First-principles data

| Crystal | Symmetry | System | Functional | Remark | Minimum direct CB1–CB2 splitting near the CBM (HSE06, up to 5 eV) [eV] |
|---|---|---|---|---|---|
| rhombohedral Al₄C₃ | - | - | DFT-HSE06 | - | 1.48 |
| zircon-type ScVO4 | I41/amd | - | DFT-HSE06 | - | 0.88 |
| Sn₃BaO₄ | P-62c, no. 190 | - | DFT-HSE06 | - | 0.09 |
| dreyerite (VBiO₄) | - | - | DFT-HSE06 | - | 0.34 |
| Ga₆Sr₄O₁₃ | Iba2, no. 45 | - | DFT-HSE06 | - | 1.82 |
| rhombohedral BiAlO3 | R3c | - | DFT-HSE06 | - | 1.07 |
| PrTiSbO6 | P312 | - | DFT-HSE06 | without spin-orbit coupling | 0.76 |
| BeGeN₂ | Pmc2₁, no. 26 | - | DFT-HSE06 | - | 1.26 |
| HfNdSbO₆ | P312, no. 149 | - | DFT-HSE06 | without spin-orbit coupling | 2.43 |
| cristobalite-type BPO4 | I-4 | - | DFT-HSE06 | - | 1.07 |
| Al₄SiC₄ | Pnma, no. 62 | - | DFT-HSE06 | - | 0.00 |
| SrSi₂O₅ | Cmce, no. 64 | - | DFT-HSE06 | - | 0.62 |
| InAsO₃ | R3m, no. 160 | - | DFT-HSE06 | - | 2.34 |
| V₃GaO₉ | C2/c, no. 15 | - | DFT-HSE06 | - | 0.09 |
| Fe₆ZnHgCa₈Si₁₆O₄₈ | C2, no. 5 | carriers: electrons | DFT-HSE06 | without spin-orbit coupling | 0.89 |
| InScN₂ | Pmc2₁, no. 26 | - | DFT-HSE06 | - | 1.91 |